Simulation summary

Q: What does r2SCAN give for orthorhombic Ta₆Nb₅Ir (#71)?
A: The states at the Fermi level per eV per atom of its element (Ta 5d) is 0.75, the states at the Fermi level per eV per atom of its element (Nb 4d) is 0.94 and the states at the Fermi level per eV per atom of its element (Ir 5d) is 0.24.

Task: estimate the r2SCAN result for Ti2Nb8Mo (C2/m).
Answer: states at the Fermi level per eV per atom of its element (Ti 3d) 1.62, states at the Fermi level per eV per atom of its element (Nb 4d) 0.97 and states at the Fermi level per eV per atom of its element (Mo 4d) 0.55

Task: estimate the r2SCAN result for orthorhombic NpMoC₂ (#62).
Answer: states at the Fermi level per eV per atom of its element (Np 6d) 0.12, states at the Fermi level per eV per atom of its element (Np 5f) 1.01, states at the Fermi level per eV per atom of its element (Mo 4d) 0.41 and states at the Fermi level per eV per atom of its element (C 2p) 0.12

Q: What does r2SCAN give for Sc4AgAl3 (Pmmm)?
A: The states at the Fermi level per eV per atom of its element (Sc 3d) is 0.96, the states at the Fermi level per eV per atom of its element (Ag 4d) is 0.18 and the states at the Fermi level per eV per atom of its element (Al 3p) is 0.24.

Q: What does r2SCAN give for rhombohedral YCuAu₄Ga₂ (#166)?
A: The states at the Fermi level per eV per atom of its element (Y 4d) is 0.55, the states at the Fermi level per eV per atom of its element (Cu 3d) is 0.099, the states at the Fermi level per eV per atom of its element (Au 5d) is 0.087, the states at the Fermi level per eV per atom of its element (Ga 4s) is 0.093 and the states at the Fermi level per eV per atom of its element (Ga 4p) is 0.40.

Task: estimate the r2SCAN result for cubic La₃CoIn (#221).
Answer: states at the Fermi level per eV per atom of its element (La 5d) 0.66, states at the Fermi level per eV per atom of its element (La 4f) 0.11, states at the Fermi level per eV per atom of its element (Co 3d) 0.28, states at the Fermi level per eV per atom of its element (In 5s) 0.013 and states at the Fermi level per eV per atom of its element (In 5p) 1.13

Q: What does r2SCAN give for orthorhombic YNiIn₄ (#63)?
A: The states at the Fermi level per eV per atom of its element (Y 4d) is 0.50, the states at the Fermi level per eV per atom of its element (Ni 3d) is 0.30, the states at the Fermi level per eV per atom of its element (In 5s) is 0.049 and the states at the Fermi level per eV per atom of its element (In 5p) is 0.18.

Task: estimate the r2SCAN result for Rh2ZrGa (I4/mmm).
Answer: states at the Fermi level per eV per atom of its element (Rh 4d) 0.21, states at the Fermi level per eV per atom of its element (Zr 4d) 0.28, states at the Fermi level per eV per atom of its element (Ga 4s) 0.015 and states at the Fermi level per eV per atom of its element (Ga 4p) 0.22

Q: What does r2SCAN give for orthorhombic Zr₂AuZn (#38)?
A: The states at the Fermi level per eV per atom of its element (Zr 4d) is 1.35, the states at the Fermi level per eV per atom of its element (Au 5d) is 0.14 and the states at the Fermi level per eV per atom of its element (Zn 3d) is 0.023.

Q: What does r2SCAN give for Sc6CO2N2 (C2/m)?
A: The states at the Fermi level per eV per atom of its element (Sc 3d) is 0.46, the states at the Fermi level per eV per atom of its element (C 2p) is 0.042, the states at the Fermi level per eV per atom of its element (O 2p) is 0.036 and the states at the Fermi level per eV per atom of its element (N 2p) is 0.031.

Task: estimate the r2SCAN+rVV10 result for monoclinic La₄GeBi₂Se (#10).
Answer: states at the Fermi level per eV per atom of its element (La 5d) 0.12, states at the Fermi level per eV per atom of its element (La 4f) 0.027, states at the Fermi level per eV per atom of its element (Ge 4s) 0.001, states at the Fermi level per eV per atom of its element (Ge 4p) 0.20, states at the Fermi level per eV per atom of its element (Bi 6s) 0.00 and states at the Fermi level per eV per atom of its element (Bi 6p) 0.098

Task: estimate the r2SCAN result for HfNi2Pt (P4/mmm).
Answer: states at the Fermi level per eV per atom of its element (Hf 5d) 0.083, states at the Fermi level per eV per atom of its element (Ni 3d) 0.15 and states at the Fermi level per eV per atom of its element (Pt 5d) 0.018

Task: estimate the r2SCAN result for Ta2FeB2 (Cmmm).
Answer: states at the Fermi level per eV per atom of its element (Ta 5d) 0.22, states at the Fermi level per eV per atom of its element (Fe 3d) 0.43 and states at the Fermi level per eV per atom of its element (B 2p) 0.042

Task: estimate the r2SCAN result for monoclinic Pd₂PtCu₂Au₂ (#12).
Answer: states at the Fermi level per eV per atom of its element (Pd 4d) 0.67, states at the Fermi level per eV per atom of its element (Pt 5d) 1.00, states at the Fermi level per eV per atom of its element (Cu 3d) 0.12 and states at the Fermi level per eV per atom of its element (Au 5d) 0.079

Task: estimate the r2SCAN result for tetragonal ScZrPd₂ (#123).
Answer: states at the Fermi level per eV per atom of its element (Sc 3d) 0.72, states at the Fermi level per eV per atom of its element (Zr 4d) 1.40 and states at the Fermi level per eV per atom of its element (Pd 4d) 0.25

Q: What does r2SCAN give for tetragonal YIrP (#109)?
A: The states at the Fermi level per eV per atom of its element (Y 4d) is 0.46, the states at the Fermi level per eV per atom of its element (Ir 5d) is 0.46 and the states at the Fermi level per eV per atom of its element (P 3p) is 0.29.